Simulation summary

an isolated pair of neutral Lu and Tl atoms, lowest electronic state found, spin-unrestricted; scalar-relativistic Hartree-Fock (remark: unlike r2SCAN's); net number of unpaired spins (1 Å apart) 4; net number of unpaired spins (1.1 Å apart) 4; net number of unpaired spins (1.6 Å apart) 4